Task: estimate the RPBE//r2SCAN+rVV10 result for a neutral Sn atom on Ge's site in Cl-terminated Ge(110) (lateral cell area of 1.36 nm²) (remark: r2SCAN+rVV10 missed its lab check; includes the strain of a crowded layer).
Answer: surface segregation energy from the 6th atomic layer, negative if favorable -0.18 eV, 6th-to-2nd-layer segregation energy, negative when segregation is favoured -0.09 eV, energy change on moving the atom from the sixth layer to the third layer -0.06 eV and fourth-layer segregation energy, referenced to the sixth layer, negative if favourable -0.03 eV

Task: estimate the RPBE//r2SCAN+rVV10 result for a neutral Sn atom on In's site in clean InN (10-10) (lateral cell area of 1.61 nm²) (remark: r2SCAN+rVV10 missed its lab check).
Answer: surface segregation energy from the 6th atomic layer, negative if favorable 0.09 eV, 6th-to-2nd-layer segregation energy, negative when segregation is favoured -0.40 eV, energy change on moving the atom from the sixth layer to the third layer 0.07 eV and fourth-layer segregation energy, referenced to the sixth layer, negative if favourable -0.10 eV

Q: What does HSE06-D3(BJ)//r2SCAN+rVV10 give for a neutral Bi atom on As's site in clean AlAs(110) (1.36 nm² cell) (remark: r2SCAN+rVV10 missed its lab check)?
A: The surface segregation energy from the 6th atomic layer, negative if favorable is -0.78 eV, the 6th-to-2nd-layer segregation energy, negative when segregation is favoured is -0.09 eV, the energy change on moving the atom from the sixth layer to the third layer is -0.13 eV and the fourth-layer segregation energy, referenced to the sixth layer, negative if favourable is -0.03 eV.

Task: estimate the rev-vdW-DF2//r2SCAN+rVV10 result for a neutral Cd atom on Ga's site in clean GaP(110) (1.25 nm² cell) (remark: r2SCAN+rVV10 missed its lab check).
Answer: surface segregation energy from the 6th atomic layer, negative if favorable -0.43 eV, 6th-to-2nd-layer segregation energy, negative when segregation is favoured -0.25 eV, energy change on moving the atom from the sixth layer to the third layer -0.07 eV and fourth-layer segregation energy, referenced to the sixth layer, negative if favourable -0.01 eV